HISS run on absorbed moisture (a single H2O, molecular or as two -OH groups) in low-density amorphous InGaZnO4 at 5.24 g/cc, at a site beside a void where it rests at charge 0 as two hydroxyls, with O bonded to Ga at 1.97 Å, Zn at 2.06 Å, In at 2.42 Å, and O bonded to Ga at 1.96 Å, Ga at 1.98 Å (remark: a learned potential made the glass; not checked against measurements, and a related check on crystals missed; one site in one model) finished: energy of two hydroxyls relative to the intact molecule = -0.47 eV
r2SCAN+rVV10 run on amorphous SiO2 with 4.1 OH per nm², HfI4 adsorbed, 1.45 nm² cell (remark: not checked against measurements; one patch of a glass that a learned potential made; the reference surface relaxed to a lower form; the slab has a lower form) finished: molecular adsorption energy (negative if bound) = -1.35 eV